crystal; symmetry; system; functional; remark; result
La2PbSnO6; R-3, No. 148; +2% biaxial strain in the (0001) plane; DFT (LDA); -; "energy relative to the unstrained cell 10.99 meV/atom; mean in-plane stress, positive in tension 5.654 GPa"
InAs; -; -1% biaxial strain in the (001) plane; DFT-PBEsol; -; "energy relative to the unstrained cell 1.271 meV/atom; mean in-plane stress, positive in tension -0.745 GPa"
ordered Sn0.5Ge0.5O2; P21/c, No. 14; +0.5% biaxial strain in the (001) plane; PET-MAD-S 1.6 (machine-learned potential); -; "energy relative to the unstrained cell 0.590 meV/atom; mean in-plane stress, positive in tension 1.763 GPa"
ordered Sn0.3Si0.7; R3m, No. 160; -2.4% biaxial strain in the (0001) plane; DFT-r2SCAN; -; "energy relative to the unstrained cell 15.55 meV/atom; mean in-plane stress, positive in tension -4.443 GPa"
CeYCo6B4; P6/mmm, No. 191; -3% biaxial strain in the (0001) plane; DFT-PBEsol; doubtful; energy relative to the unstrained cell 22.64 meV/atom
zinc-blende GeC; F-43m; +1% biaxial strain in the (001) plane; DFT-PBEsol; -; "energy relative to the unstrained cell 2.540 meV/atom; mean in-plane stress, positive in tension 3.485 GPa"
TiAl; P4/nmm, No. 129; +1% uniaxial strain along [110]; PET-MAD-S 1.6 (machine-learned potential); doubtful: it relaxed to a cell whose proportions differ from the given one's by over 8%; "energy relative to the unstrained cell 0.570 meV/atom; uniaxial stress, positive in tension 0.889 GPa"
TaNbVN3; Pm, No. 6; +2.4% biaxial strain in the (100) plane, other dimensions held; MACE-MPA-0 (machine-learned potential); -; "energy relative to the unstrained cell 26.41 meV/atom; mean in-plane stress, positive in tension 16.28 GPa"
thortveitite-type Mg2As2O7; C2/m; +1.6% uniaxial strain along [100]; CHGNet 0.3.0 (machine-learned potential); -; "energy relative to the unstrained cell 0.495 meV/atom; uniaxial stress, positive in tension 0.803 GPa"
monoclinic AlNbO4; C2/m, No. 12; +4.5% biaxial strain in the (100) plane; DFT-PBE; -; "energy relative to the unstrained cell 41.62 meV/atom; mean in-plane stress, positive in tension 11.47 GPa"
FeCo2Pd; P4mm; +3.6% biaxial strain in the (110) plane, other dimensions held; PET-OMat-S (machine-learned potential); -; "energy relative to the unstrained cell 34.21 meV/atom; mean in-plane stress, positive in tension 11.54 GPa"
ordered Hf0.5Zr0.5O2; P21/m, No. 11; -1.5% biaxial strain in the (010) plane, other dimensions held; PET-MAD-S 1.6 (machine-learned potential); -; "energy relative to the unstrained cell 6.728 meV/atom; mean in-plane stress, positive in tension -6.674 GPa"
HfSSe; P3m1, No. 156; +6.75% shear strain between [1-100] and [0001]; rev-vdW-DF2; -; "energy relative to the unstrained cell 4.770 meV/atom; shear stress 1.026 GPa"
Bi2Te3; R-3m, No. 166; -2.25% biaxial strain in the (0001) plane, other dimensions held; DFT (LDA); -; "energy relative to the unstrained cell 11.34 meV/atom; mean in-plane stress, positive in tension -2.573 GPa"
Pb3Cd3S2Se4; P4mm, No. 99; +1.6% biaxial strain in the (110) plane, other dimensions held; PET-OMat-S (machine-learned potential); -; "energy relative to the unstrained cell 4.472 meV/atom; mean in-plane stress, positive in tension 1.609 GPa"
GaN; -; +0.5% biaxial strain in the (0001) plane; rSCAN; -; "energy relative to the unstrained cell 0.718 meV/atom; mean in-plane stress, positive in tension 2.309 GPa"
tetragonal BaTiO3; P4mm; -1% biaxial strain in the (110) plane; rigid-ion Morse (force field); doubtful; "energy relative to the unstrained cell 2.842 meV/atom; mean in-plane stress, positive in tension -3.602 GPa"
MgCoO2; Pmc21; -1.5% biaxial strain in the (001) plane; rigid-ion Morse (force field); -; "energy relative to the unstrained cell 2.392 meV/atom; mean in-plane stress, positive in tension -2.207 GPa"
PdSeS; Pca21, No. 29; +2% biaxial strain in the (001) plane, other dimensions held; rev-vdW-DF2; -; "energy relative to the unstrained cell 9.905 meV/atom; mean in-plane stress, positive in tension 3.876 GPa"
Hf2Zr3TiN6; P3m1, No. 156; -2.4% biaxial strain in the (0001) plane; PET-OMAD-S (machine-learned potential); -; "energy relative to the unstrained cell 15.85 meV/atom; mean in-plane stress, positive in tension -9.893 GPa"
ScInO3; R32, No. 155; +1.6% uniaxial strain along [11-20]; DFT-PBEsol; -; "energy relative to the unstrained cell 1.818 meV/atom; uniaxial stress, positive in tension 3.157 GPa"
CaAl2HfO6; Imm2, No. 44; +2.4% uniaxial strain along [100], other dimensions held; PET-OMAD-S (machine-learned potential); -; "energy relative to the unstrained cell 5.443 meV/atom; uniaxial stress, positive in tension 7.148 GPa"
ordered Cd0.5Zn0.5O; R3m, No. 160; +1% biaxial strain in the (0001) plane, other dimensions held; DFT-PBEsol; -; "energy relative to the unstrained cell 1.885 meV/atom; mean in-plane stress, positive in tension 2.356 GPa"
Ti2Pt2SiGe; P-4m2; -3.6% uniaxial strain along [100]; PET-OMAD-S (machine-learned potential); -; "energy relative to the unstrained cell 12.26 meV/atom; uniaxial stress, positive in tension -6.317 GPa"
Ba2PbHf3O9; P4/mmm, No. 123; +1.5% biaxial strain in the (110) plane; DFT-PBE; doubtful; energy relative to the unstrained cell 5.992 meV/atom
HfCl4; P2/c, No. 13; +0.5% uniaxial strain along [001]; PET-OMAD-S+D3(BJ) (machine-learned potential); -; "energy relative to the unstrained cell 0.077 meV/atom; uniaxial stress, positive in tension 0.185 GPa"
GeSb2S4; R3m; +3% uniaxial strain along [11-20]; rev-vdW-DF2; -; "energy relative to the unstrained cell 4.055 meV/atom; uniaxial stress, positive in tension 1.913 GPa"
TaNbSb2O10; Pm; +1.5% biaxial strain in the (100) plane, other dimensions held; PET-OMAD-S (machine-learned potential); -; "energy relative to the unstrained cell 8.391 meV/atom; mean in-plane stress, positive in tension 6.375 GPa"
A15 Ti3Ir; -; -1% biaxial strain in the (111) plane; MACE-MPA-0 (machine-learned potential); -; "energy relative to the unstrained cell 1.896 meV/atom; mean in-plane stress, positive in tension -2.091 GPa"
CdCl2; -; ultrathin sheet, +2% biaxial strain in its plane; vdW-DF2; -; "energy relative to the unstrained cell 3.848 meV/atom; mean in-plane stress, positive in tension 0.651 N/m"
Sr2MnCoO6; P4/mmm; -3% uniaxial strain along [110]; SevenNet-l3i5 (machine-learned potential); -; "energy relative to the unstrained cell -4.967 meV/atom; uniaxial stress, positive in tension -0.744 GPa"
Ba6ZrSnO2; P4/mmm, No. 123; +3% uniaxial strain along [001], other dimensions held; PET-MAD-S 1.6 (machine-learned potential); -; "energy relative to the unstrained cell 4.185 meV/atom; uniaxial stress, positive in tension 1.287 GPa"